DFT results

Calculations on N on O's site in amorphous Ga-Zn oxide (Ga:Zn = 1:2) (at an O site originally bonded to Ga at 1.92 Å, Zn at 1.96 Å, Zn at 1.99 Å, Zn at 2.09 Å, Fermi level at the conduction band minimum, against ½N2 and ½O2) with HSE06 (remark: a learned potential made the glass; not checked against measurements, and a related check on crystals missed; one site in one model) yield an energy required to form the defect in charge state +1 of 5.83 eV and an energy required to form the defect in charge state -1 of 3.04 eV.

Calculations on Mo(CO)3* on Mo(321) with rev-vdW-DF2 (remark: this method missed its lab check) yield an E$_f$ (vs. Mo(s), CH$_4$(g), H$_2$O(g), H$_2$(g)) of 1.81 eV.

Calculations on BHOC(CF$_3$)(CHC(CF$_3$)(O))(ads) on Ir(211) with r²SCAN+rVV10//rev-vdW-DF2 (remark: the same calculation in rev-vdW-DF2 missed its lab check) yield a formation energy w.r.t. BH$_3$(g), H$_2$O(g), CH$_4$(g), HF(g) and H$_2$(g) of 5.62 eV.

With HSE06 (relaxed in HSE06), we obtain for a substitutional nitrogen impurity (N_O) in an amorphous oxide of Ga and Zn in the atomic ratio 1:1 (O site, originally CN = 3 with r(O–Ga) = 1.80, 1.83 Å and r(O–Zn) = 1.95 Å, E$_C$ − E$_F$ = 0, w.r.t. ½N$_2$ and ½O$_2$) (remark: a learned potential made the glass; not checked against measurements, and a related check on crystals missed; one site in one model) an energy required to form the defect in charge state +1 of 5.98 eV, an energy required to form the defect in charge state 0 of 4.60 eV and an energy required to form the defect in charge state -1 of 3.79 eV.

With RPBE//rev-vdW-DF2, we obtain for Ta(CH$_3$O) on N-terminated ε-TaN(10$\bar{1}$1) (remark: the same calculation in rev-vdW-DF2 missed its lab check) an E$_f$ (vs. Ta(s), CH$_4$(g), H$_2$O(g), H$_2$(g)) of 0.44 eV.

With RPBE//rev-vdW-DF2, we obtain for Sc(cyclo[CCHCHCHCH])CpCl adsorbed on Al/Sc-terminated Al3Sc(111) (remark: the same calculation in rev-vdW-DF2 missed its lab check) an E$_f$ (vs. Sc(s), CH$_4$(g), HCl(g), H$_2$(g)) of 9.10 eV.

With RPBE//rev-vdW-DF2, we obtain for C$_2$H$_5$ adsorbed on the Si-terminated Mo$_3$Si(110) surface (remark: the same calculation in rev-vdW-DF2 missed its lab check) a formation energy relative to CH$_4$(g) and H$_2$(g) of 1.37 eV.

With optB88-vdW//rev-vdW-DF2, we obtain for SiH$_3$SiH$_2$(ads) on C54-TiSi$_2$(111) (Si-term., 8.8 Br/nm² preadsorbed) (supercell area of 1.36 nm²) (remark: the same calculation in rev-vdW-DF2 missed its lab check on clean surfaces; the surface itself rearranges; the layer rearranges into a higher form than its reference, and a lower one may exist; an adsorbed state may be short-lived; the layer has a lower arrangement that the search missed; the search may have missed a lower arrangement of the layer; may include a further rebuilding of the surface; the layer is metastable) a formation energy relative to SiH$_4$(g) and H$_2$(g) of 0.42 eV and a ΔΔE_ads vs. clean surface (positive = weaker binding) of 0.90 eV.

With HSE06, we obtain for one added water molecule (whole or as two hydroxyls) in amorphous In-Zn oxide (In:Zn = 1:5) (at a site beside a void where it rests at charge 0 as two hydroxyls, with O bonded to Zn at 2.05 Å, Zn at 2.06 Å, Zn at 2.21 Å, and O bonded to Zn at 1.95 Å, Zn at 2.01 Å, Zn at 2.05 Å, Fermi level at the conduction band minimum, against water vapour) (remark: a learned potential made the glass; not checked against measurements, and a related check on crystals missed; without dispersion; one site in one model; includes a lasting rearrangement of the glass) an energy required to form the defect in charge state 0 of -0.02 eV.

With RPBE//rev-vdW-DF2, we obtain for CHCH$_2$CCCH on Rh(211) (remark: the same calculation in rev-vdW-DF2 missed its lab check) a formation energy relative to CH$_4$(g) and H$_2$(g) of 6.73 eV.

With r2SCAN, we obtain for oxygen vacancy (V_O) in the vicinity of the Si$_2$N$_2$O/Si(001) interface (1.8 Å into a-Si$_2$N$_2$O from interface 2, 2 Si neighbors, E$_F$ = E$_{VBM}$(Si), O$_2$ molecule reference) (remark: one site in one model; a lower state of another sort isn't counted; not checked against measurements) a formation energy of the +1 charge state of 5.38 eV.

Calculations on C2 on Ru(10$\bar{1}$5) with 14.8 preadsorbed O atoms per nm² (supercell area of 1.35 nm²) with rev-vdW-DF2 (remark: this method missed its lab check on clean surfaces; the layer rearranges into a higher form than its reference, and a lower one may exist; the search may have missed a lower arrangement of the layer) yield a formation energy relative to CH$_4$(g) and H$_2$(g) of 4.75 eV and a ΔΔE_ads vs. clean surface (positive = weaker binding) of 2.84 eV.

With HISS, we obtain for a-In-Ga-O (In:Ga = 3:1) containing an F_i defect (site occupied as fluoride at defect charge -1, F bound 1.86 Å from Ga and 2.55 Å from In, electron chemical potential at the CBM, ½F$_2$ reference state) (remark: a learned potential made the glass; not checked against measurements; one site in one model) an energy required to form the defect in charge state -1 of -3.42 eV.

With rev-vdW-DF2, we obtain for C$_2$H$_5$ adsorbed on the Si-terminated TaSi$_2$(10$\bar{1}$2) surface (remark: this method missed its lab check) a formation energy relative to CH$_4$(g) and H$_2$(g) of 0.62 eV.

Calculations on CH3N(C)CH2CH(CH2)O adsorbed on Ni(111) with optB88-vdW//rev-vdW-DF2 (remark: the same calculation in rev-vdW-DF2 missed its lab check) yield a ΔE$_{form}$ (ref. CH$_4$(g), NH$_3$(g), H$_2$O(g), H$_2$(g)) of 4.92 eV.

With rev-vdW-DF2, we obtain for N_ad on TiAl(110) (γ phase, Al-terminated) (remark: this method missed its lab check) a formation energy relative to NH$_3$(g) and H$_2$(g) of -1.25 eV.

With optB88-vdW//rev-vdW-DF2, we obtain for (CH$_3$)$_3$CN on Si-terminated tetragonal MoSi$_2$(112) at an initial Si adatom coverage of 16.9 × 10¹⁴ cm⁻² (supercell area of 1.24 nm²) (remark: the same calculation in rev-vdW-DF2 missed its lab check on clean surfaces; the surface itself rearranges; the layer rearranges into a lower form than its reference) a formation energy relative to CH$_4$(g), NH$_3$(g) and H$_2$(g) of 1.22 eV and a ΔΔE_ads vs. clean surface (positive = weaker binding) of -0.37 eV.

Calculations on an O vacancy near the interface of ZrO$_2$/SiO$_2$ on the (001) surface of Si (2.2 Å into the amorphous SiO2 from interface 1, the upper (001) face of Si against SiO2, at a site bonded to 2 Si, Fermi level at the VBM of Si, against O2 molecules) with r2SCAN (remark: one site in one model; not checked against measurements) yield a formation energy of the 0 charge state of 5.61 eV.

Calculations on interstitial O in amorphous In-Ga-Zn-O with an In:Ga:Zn atomic ratio of 4:1:1 (at a site where it rests at charge 0 as a peroxide ion, with O bonded to In at 2.15 Å, In at 2.37 Å, and O bonded to In at 2.15 Å, In at 2.28 Å, In at 2.38 Å, Fermi level at the conduction band minimum, against ½O2) with r2SCAN (remark: a learned potential made the glass; not checked against measurements, and a related check on crystals missed; a single hole may be bound too weakly; one site in one model) yield an energy required to form the defect in charge state -1 of 0.54 eV.

With DD-PBE0, we obtain for an interstitial H2O (molecular or as 2 OH) in amorphous InGaZnO$_4$ quenched at 270 K/ps (at a site beside a void where it rests at charge 0 as two hydroxyls, with O bonded to Ga at 1.91 Å, In at 2.22 Å, Zn at 2.35 Å, and O bonded to Zn at 2.00 Å, Zn at 2.06 Å, In at 2.25 Å, Fermi level at the conduction band minimum, against water vapour) (remark: a learned potential made the glass; not checked against measurements, and a related check on crystals missed; without dispersion; one site in one model; includes a lasting rearrangement of the glass) an energy required to form the defect in charge state 0 of -1.47 eV.

Calculations on an interstitially incorporated O$_2$ molecule in amorphous indium-gallium oxide (In:Ga molar ratio of 1:1) (next to a void, where at charge 0 it settles as triplet-state O$_2$, both O atoms lacking metal bonds, Fermi level at the bottom of the conduction band, O$_2$ gas as the reference state) with HSE06 (relaxed in HSE06) (remark: a learned potential made the glass; not checked against measurements, and a related check on crystals missed; without dispersion; one site in one model) yield an energy required to form the defect in charge state 0 of 0.97 eV, an energy required to form the defect in charge state -1 of 0.53 eV and an energy required to form the defect in charge state -2 of 0.69 eV.

Calculations on Zr(N(CH3)2)2Cp adsorbed on Si-terminated ZrSi2(021) (axes c < a < b) with RPBE//rev-vdW-DF2 (remark: the same calculation in rev-vdW-DF2 missed its lab check) yield an E$_f$ (vs. Zr(s), CH$_4$(g), NH$_3$(g), H$_2$(g)) of 9.22 eV.

With rev-vdW-DF2, we obtain for CH$_3$N(CH$_3$)CH$_2$CNCH$_3$ adsorbed on the Si-terminated CoSi$_2$(111) surface (remark: this method missed its lab check) a formation energy relative to CH$_4$(g), NH$_3$(g) and H$_2$(g) of 4.06 eV.

With r²SCAN+rVV10//rev-vdW-DF2, we obtain for cyclo[CCH$_2$CHCHCHCHCHCH] adsorbed on θ-phase CuAl$_2$(001) with Al termination (remark: the same calculation in rev-vdW-DF2 missed its lab check) a formation energy relative to CH$_4$(g) and H$_2$(g) of 9.76 eV.

Calculations on interstitial O in non-crystalline Ga$_2$O$_3$ (Fermi level at the CBM, chemical potential set by ½O$_2$, site forming a peroxide-type O–O dimer in the 0 charge state, with Ga neighbors at 1.86 and 2.16 Å from one atom and 1.90 and 2.16 Å from the other) with r2SCAN (remark: a learned potential made the glass; not checked against measurements, and a related check on crystals missed; one site in one model) yield an energy required to form the defect in charge state 0 of 0.68 eV and an energy required to form the defect in charge state -2 of -1.39 eV.

Calculations on Si-terminated PtSi(011) slab (axes b < a < c) carrying adsorbed CHOH with rev-vdW-DF2 (remark: this method missed its lab check) yield a formation energy relative to CH$_4$(g), H$_2$O(g) and H$_2$(g) of 1.54 eV.

With HSE06 (relaxed in HSE06), we obtain for a substitutional nitrogen impurity (N_O) in an amorphous oxide of Ga and Zn in the atomic ratio 2:1 (O site, originally CN = 3 with r(O–Ga) = 1.82, 1.84 Å and r(O–Zn) = 1.95 Å, E$_C$ − E$_F$ = 0, w.r.t. ½N$_2$ and ½O$_2$) (remark: a learned potential made the glass; not checked against measurements, and a related check on crystals missed; one site in one model) an energy required to form the defect in charge state +1 of 6.11 eV, an energy required to form the defect in charge state 0 of 4.60 eV and an energy required to form the defect in charge state -1 of 3.51 eV.

Calculations on a neutral vacant nitrogen site (VN) in TiTaN$_2$ [I4$_1$/amd] (atomically ordered alloy) with r2SCAN (remark: not checked against measurements) yield a formation energy with the chemical potential set by N$_2$ of 1.84 eV.

With r²SCAN+rVV10//rev-vdW-DF2, we obtain for adsorbed CH$_3$C(O)CHCCH on Al/Ir-terminated IrAl(110) (remark: the same calculation in rev-vdW-DF2 missed its lab check) a formation energy relative to CH$_4$(g), H$_2$O(g) and H$_2$(g) of 5.00 eV.

Calculations on interstitial O in amorphous In-Ga-Zn-O with an In:Ga:Zn atomic ratio of 1:4:1 (at a site where it rests at charge 0 as a peroxide ion, with O bonded to Ga at 1.92 Å, Ga at 1.95 Å, and O bonded to Zn at 2.07 Å, In at 2.25 Å, Fermi level at the conduction band minimum, against ½O2) with HISS (remark: a learned potential made the glass; not checked against measurements, and a related check on crystals missed; a single hole may be bound too weakly; one site in one model) yield an energy required to form the defect in charge state -1 of -1.17 eV.

With r2SCAN, we obtain for H interstitial near the interface of noncrystalline SiO$_2$ on noncrystalline InGaZnO$_4$ (model 2) (on the a-SiO$_2$ side, 0.9 Å from interface 2, bonds: 1 O at charge +1, 1 Zn at charge -1, Fermi level at the valence band maximum of a-InGaZnO$_4$, chemical potential from H$_2$ molecules) (remark: one site in one model; not checked against measurements) a formation energy of the 0 charge state of 2.02 eV and a formation energy of the -1 charge state of 2.80 eV.

With RPBE//rev-vdW-DF2, we obtain for adsorbed CH$_3$NC on Co/Si-terminated CoSi(100) (remark: the same calculation in rev-vdW-DF2 missed its lab check) a formation energy relative to CH$_4$(g), NH$_3$(g) and H$_2$(g) of 2.91 eV.